| formula | symmetry | case | method | result |
|---|---|---|---|---|
| Ba$_8$Pd$_3$Pt$_2$ | #12 | - | DFT-r2SCAN | V$_{zz}$ at the Pt nucleus 3.88 ×10²¹ V/m²; electric field gradient asymmetry η at the platinum nucleus 0.70 |
| AlGaAs$_2$(001) [zincblende (100)] on AgAuF$_4$(100) | - | - | r2SCAN+rVV10 | ideal work of separation (W$_{sep}$) 4.12 J m⁻² |
| SrCu$_2$GeSe$_4$ | #40 | - | DFT-r2SCAN | Sr RMS displacement per axis at 298 K 0.118 Å; Cu RMS displacement per axis at 298 K 0.129 Å; Ge RMS displacement per axis at 298 K 0.094 Å; Se RMS displacement per axis at 298 K 0.102 Å |
| SiP2O7 | P63/m | holes | r2SCAN + spin-orbit coupling | largest ratio of power factor to scattering time at 300 K 24 ×10¹⁰ W/(m K² s); largest ratio of power factor to scattering time at 600 K 37 ×10¹⁰ W/(m K² s); largest ratio of power factor to scattering time at 900 K 39 ×10¹⁰ W/(m K² s) |
| La$_6$Co$_2$Ir | #162 | - | r2SCAN+rVV10 | universal elastic anisotropy index 3.5 |
| AgBO$_2$ | #9 | cadmium replacing silver ($\mathrm{Cd_{Ag}}$), atomic chemical potentials pinned by the products of host decomposition | r2SCAN with HSE06 band edges | formation energy (charge +1, Fermi level at VBM) 0.63 eV |
| C$_{12}$H$_6$O$_4$S$_4$ | #14 | - | r2SCAN+rVV10 shifted to the HSE06 gap | α at 589 nm (direct transitions only) 14 per μm |
| MgIn$_2$IrO$_6$ | #146 | - | DFT-r2SCAN | V$_{zz}$ at the Ir nucleus -31.3 ×10²¹ V/m²; electric field gradient asymmetry η at the iridium nucleus 0.22 |
| Y3MgRhIr2Sn2 | Amm2 | - | DFT-r2SCAN | V$_{zz}$ at the Ir nucleus 30.0 ×10²¹ V/m²; electric field gradient asymmetry η at the iridium nucleus 0.82; absolute value of the nuclear quadrupole coupling constant of iridium 592 MHz; highest NQR transition frequency for Ir 328 MHz |
| Na3In3IrO8 | R-3m | - | DFT-r2SCAN | V$_{zz}$ at the Ir nucleus 40.3 ×10²¹ V/m²; electric field gradient asymmetry η at the iridium nucleus 0.00; absolute value of the nuclear quadrupole coupling constant of iridium 796 MHz; highest NQR transition frequency for Ir 398 MHz |
| Sr$_2$BiV$_3$O$_{11}$ | #2 | manganese replacing vanadium ($\mathrm{Mn_{V}}$), 2i site at (0.14, 0.11, 0.84) | r2SCAN with HSE06 band edges | ZPL energy for electron capture by the +1 charge state 2.51 eV; Franck–Condon shift for electron capture at charge +1 0.76 eV; mean energy of the phonons coupled to electron capture by a center of charge +1 75 meV; Huang–Rhys factor S (lower bound, electron capture, q = +1) 10.2; classical electron capture barrier for charge state +1 0.99 eV; emission maximum assuming radiative electron capture by a center of charge +1 1.74 eV |
| ordered Mg$_{0.4}$Hg$_{0.2}$Zn$_{0.4}$Se | #119 | - | r2SCAN+rVV10 | absolute value of the nuclear quadrupole coupling constant of mercury 76.8 MHz; highest NQR transition frequency for Hg 38.4 MHz |
| RuIrB$_2$ | #187 | Ir-193 Moessbauer spectrometry | DFT-r2SCAN | quadrupole splitting ΔE$_Q$ of Ir -2.48 mm/s; V$_{zz}$ at the Ir nucleus -16.1 ×10²¹ V/m²; electric field gradient asymmetry η at the iridium nucleus 0.00 |
| Sc$_7$Hf$_2$ | #162 | - | DFT-r2SCAN | mean Sc Bader volume 19.5 Å³; mean Hf Bader volume 38.1 Å³ |
| Ru$_3$Sn$_7$ | #229 | - | MS2 | ΔE$_f$ -0.26 eV per atom |
| Li$_2$MnF$_5$ | #15 | - | r2SCAN + spin-orbit coupling | orbital moment μ$_L$ of Mn for spins parallel to [0 1 −0.01] -0.007 μB |